orthorhombic Pca2₁ ZrO2, (111) orientation, -2% biaxial strain, uniform P reversal, +P → tetragonal → -P by DFT-LDA (remark: the same calculation in r2SCAN+rVV10 missed its lab check; real films switch at far lower fields) → intrinsic coercive field from max. dE/dP along the path, forward switching 9.4 MV/cm, ideal coercive field from the steepest point of the switching energy profile, backward 9.4 MV/cm
wurtzite Al0.67Sc0.33N doped with 16.7% Y on the cation sites, σ = 0, Al24Sc16Y8N48 SQS (one configuration), homogeneous P reversal, wurtzite → h-BN-like → inverted wurtzite by r2SCAN meta-GGA (remark: the same calculation in r2SCAN+rVV10 missed its lab check; real films switch at far lower fields) → intrinsic coercive field from max. dE/dP along the path, forward switching 12.2 MV/cm, ideal coercive field from the steepest point of the switching energy profile, backward 12.8 MV/cm
polar orthorhombic (Pca21) ZrO2 with Mg on 3.12% of the cation sites and compensating vacancies on 1.56% of the O sites, (001) film at -1% biaxial strain, one quasi-random Zr31MgO63 cell, uniform polarization reversal with the polar and spacer layers swapping roles by r2SCAN meta-GGA (remark: the same calculation in r2SCAN+rVV10 missed its lab check; real films switch at far lower fields) → intrinsic coercive field from max. dE/dP along the path, forward switching 8.7 MV/cm, ideal coercive field from the steepest point of the switching energy profile, backward 6.6 MV/cm
orthorhombic Pca2₁ Hf0.5Zr0.5O2, -2% biaxially strained (111) film, disorder represented by a single Hf16Zr16O64 SQS, concerted polarization flip along the tetragonal pathway by DFT-LDA (remark: the same calculation in r2SCAN+rVV10 missed its lab check; real films switch at far lower fields) → intrinsic coercive field from max. dE/dP along the path, forward switching 12.1 MV/cm, ideal coercive field from the steepest point of the switching energy profile, backward 12.9 MV/cm
Hf0.5Zr0.5O2 (Pca2₁) doped with Ce at 6.25% of the cation sublattice, uniform cation-plane-crossing switching path through Pbcm (oxygen crosses), (001) film, ε_biax = -1%, one quasirandom Hf15Zr15Ce2O64 cell by DFT-LDA (remark: the same calculation in r2SCAN+rVV10 missed its lab check; real films switch at far lower fields) → intrinsic coercive field from max. dE/dP along the path, forward switching 19.8 MV/cm, ideal coercive field from the steepest point of the switching energy profile, backward 18.4 MV/cm
Hf0.5Zr0.5O2 (Pca2₁) doped with Ge at 6.25% of the cation sublattice, (111) film with ε_xx = ε_yy = +1% in the film plane, one Hf15Zr15Ge2O64 SQS supercell, homogeneous reversal, former spacer layers carrying the polarization afterwards and former polar layers acting as spacers by DFT (PBEsol) (remark: the same calculation in r2SCAN+rVV10 missed its lab check; another path to the same state is lower; real films switch at far lower fields) → intrinsic coercive field from max. dE/dP along the path, forward switching 9.5 MV/cm, ideal coercive field from the steepest point of the switching energy profile, backward 10.1 MV/cm
Si-doped, O-deficient polar orthorhombic Pca2_1 ZrO2 with Si on 3.12% of cation sites and uncompensated vacancies on 1.56% of O sites, unstressed, a single quasi-random Zr31SiO63 supercell, uniform P reversal in which polar and spacer layers trade places by DFT (PBEsol) (remark: the same calculation in r2SCAN+rVV10 missed its lab check; real films switch at far lower fields) → intrinsic coercive field from max. dE/dP along the path, forward switching 10.8 MV/cm, ideal coercive field from the steepest point of the switching energy profile, backward 5.0 MV/cm
(Zn, Zr)-codoped w-AlN with Zn on 8.33% and Zr on 8.33% of cation sites, σ = 0, Al40Zn4Zr4N48 SQS (one configuration), homogeneous P reversal, wurtzite → h-BN-like → inverted wurtzite by DFT-LDA (remark: the same calculation in r2SCAN+rVV10 missed its lab check; real films switch at far lower fields) → intrinsic coercive field from max. dE/dP along the path, forward switching 21.3 MV/cm, ideal coercive field from the steepest point of the switching energy profile, backward 21.3 MV/cm
polar o-Hf0.5Zr0.5O2 co-doped on the cation sublattice with In (12.5%) and Nb (12.5%), fully relaxed, one Hf12Zr12In4Nb4O64 SQS, uniform shift-across (SA) switching path through Pbcm, O passing through the cation planes by r2SCAN meta-GGA (remark: the same calculation in r2SCAN+rVV10 missed its lab check; real films switch at far lower fields) → intrinsic coercive field from max. dE/dP along the path, forward switching 16.6 MV/cm, ideal coercive field from the steepest point of the switching energy profile, backward 15.3 MV/cm
HfO2 (Pca2₁) doped with Ti at 9.38% of the cation sublattice, fully relaxed, one Hf29Ti3O64 SQS, uniform shift-across (SA) switching path through Pbcm, O passing through the cation planes by r2SCAN+rVV10 (remark: this method missed its lab check; real films switch at far lower fields) → intrinsic coercive field from max. dE/dP along the path, forward switching 15.8 MV/cm, ideal coercive field from the steepest point of the switching energy profile, backward 15.9 MV/cm
wurtzite AlN doped with 16.7% Sc on the cation sites, (0001) thin film, in-plane biaxial strain -3%, one Al40Sc8N48 quasirandom supercell, homogeneous ferroelectric switching along the path through the planar h-BN-like configuration by DFT-LDA (remark: the same calculation in r2SCAN+rVV10 missed its lab check; real films switch at far lower fields) → intrinsic coercive field from max. dE/dP along the path, forward switching 43.1 MV/cm, ideal coercive field from the steepest point of the switching energy profile, backward 43.3 MV/cm
HfO2 (Pca2₁) doped with Ce at 6.25% of the cation sublattice, -3% biaxially strained (001) film, disorder represented by a single Hf30Ce2O64 SQS, concerted polarization flip along the tetragonal pathway by r2SCAN meta-GGA (remark: the same calculation in r2SCAN+rVV10 missed its lab check; real films switch at far lower fields) → intrinsic coercive field from max. dE/dP along the path, forward switching 18.0 MV/cm, ideal coercive field from the steepest point of the switching energy profile, backward 17.6 MV/cm
wurtzite ZnO with Mg on 50% of the cation sites, (0001) film at +3% biaxial strain, one quasi-random Zn24Mg24O48 cell, uniform polarization reversal through the layered hexagonal structure by DFT (PBEsol) (remark: the same calculation in r2SCAN+rVV10 missed its lab check; real films switch at far lower fields) → intrinsic coercive field from max. dE/dP along the path, forward switching 5.7 MV/cm, ideal coercive field from the steepest point of the switching energy profile, backward 5.7 MV/cm
wurtzite AlN doped with 25% La on the cation sites, σ = 0, Al36La12N48 SQS (one configuration), homogeneous P reversal, wurtzite → h-BN-like → inverted wurtzite by DFT-LDA (remark: the same calculation in r2SCAN+rVV10 missed its lab check; real films switch at far lower fields) → intrinsic coercive field from max. dE/dP along the path, forward switching 36.0 MV/cm, ideal coercive field from the steepest point of the switching energy profile, backward 36.0 MV/cm
HfO2 (Pca2₁) doped with Si at 6.25% of the cation sublattice, uniform cation-plane-crossing switching path through Pbcm (oxygen crosses), (001) film, ε_biax = 0%, one quasirandom Hf30Si2O64 cell by r2SCAN meta-GGA (remark: the same calculation in r2SCAN+rVV10 missed its lab check; real films switch at far lower fields) → intrinsic coercive field from max. dE/dP along the path, forward switching 20.0 MV/cm, ideal coercive field from the steepest point of the switching energy profile, backward 20.0 MV/cm
polar Pca2₁ phase of HfO2 with 6.25 cat.% Nd and compensating vacancies on 1.56% of O sites, zero external stress, single Hf30Nd2O63 SQS cell, concerted ferroelectric switching via tetragonal geometry by DFT (PBEsol) (remark: the same calculation in r2SCAN+rVV10 missed its lab check; the tetragonal structure is distorted; real films switch at far lower fields) → intrinsic coercive field from max. dE/dP along the path, forward switching 17.9 MV/cm, ideal coercive field from the steepest point of the switching energy profile, backward 14.7 MV/cm
polar orthorhombic (Pca21) Hf0.5Zr0.5O2 with Ti on 6.25% of the cation sites, (111) film at -3% biaxial strain, one quasi-random Hf15Zr15Ti2O64 cell, uniform polarization reversal with oxygen crossing the cation planes, through Pbcm by r2SCAN+rVV10 (remark: this method missed its lab check; real films switch at far lower fields) → intrinsic coercive field from max. dE/dP along the path, forward switching 13.2 MV/cm, ideal coercive field from the steepest point of the switching energy profile, backward 12.6 MV/cm
Pca21-phase HfO2 with aluminum on 6.25% of its cation sites, 1.56% of its O sites vacant to compensate and a further 1.56% vacant without compensation, zero external stress, single Hf30Al2O62 SQS cell, concerted ferroelectric switching via tetragonal geometry by DFT (PBEsol) (remark: the same calculation in r2SCAN+rVV10 missed its lab check; the tetragonal structure is distorted; real films switch at far lower fields) → intrinsic coercive field from max. dE/dP along the path, forward switching 15.3 MV/cm, ideal coercive field from the steepest point of the switching energy profile, backward 8.1 MV/cm
wurtzite ZnO doped with 16.7% Mg on the cation sites, (0001) thin film, in-plane biaxial strain +2%, one Zn40Mg8O48 quasirandom supercell, homogeneous ferroelectric switching along the path through the planar h-BN-like configuration by DFT-LDA (remark: the same calculation in r2SCAN+rVV10 missed its lab check; real films switch at far lower fields) → intrinsic coercive field from max. dE/dP along the path, forward switching 17.8 MV/cm, ideal coercive field from the steepest point of the switching energy profile, backward 17.8 MV/cm
wurtzite AlN doped with 16.7% Y on the cation sites, σ = 0, Al40Y8N48 SQS (one configuration), homogeneous P reversal, wurtzite → h-BN-like → inverted wurtzite by DFT-LDA (remark: the same calculation in r2SCAN+rVV10 missed its lab check; real films switch at far lower fields) → intrinsic coercive field from max. dE/dP along the path, forward switching 23.5 MV/cm, ideal coercive field from the steepest point of the switching energy profile, backward 23.2 MV/cm
polar orthorhombic ZrO2 whose cation sites are 6.25% Gd and 3.12% Ge, with 1.56% of the O sites vacant to compensate, fully relaxed, one Zr29Gd2GeO63 SQS, uniform shift-across (SA) switching path through Pbcm, O passing through the cation planes by r2SCAN+rVV10 (remark: this method missed its lab check; real films switch at far lower fields) → intrinsic coercive field from max. dE/dP along the path, forward switching 17.7 MV/cm, ideal coercive field from the steepest point of the switching energy profile, backward 15.4 MV/cm
wurtzite GaN with Zn on 16.7% of the cation sites and Ta on 8.33% of the cation sites, stress-free, one quasi-random Ga36Zn8Ta4N48 cell, uniform polarization reversal through the layered hexagonal structure by DFT (PBEsol) (remark: the same calculation in r2SCAN+rVV10 missed its lab check; real films switch at far lower fields) → intrinsic coercive field from max. dE/dP along the path, forward switching 31.9 MV/cm, ideal coercive field from the steepest point of the switching energy profile, backward 30.9 MV/cm
wurtzite GaN with Y on 33.3% of the cation sites, stress-free, one quasi-random Ga32Y16N48 cell, uniform polarization reversal through the layered hexagonal structure by r2SCAN meta-GGA (remark: the same calculation in r2SCAN+rVV10 missed its lab check; real films switch at far lower fields) → intrinsic coercive field from max. dE/dP along the path, forward switching 22.5 MV/cm, ideal coercive field from the steepest point of the switching energy profile, backward 23.3 MV/cm
ferroelectric orthorhombic (Pca2_1) HfO2 with 6.25% uncompensated oxygen vacancies (per O site), shift-across path via Pbcm (O crosses the cation planes), homogeneous reversal, Hf32O60 cell, zero stress by DFT (PBEsol) (remark: the same calculation in r2SCAN+rVV10 missed its lab check; real films switch at far lower fields) → intrinsic coercive field from max. dE/dP along the path, forward switching 13.3 MV/cm, ideal coercive field from the steepest point of the switching energy profile, backward 13.3 MV/cm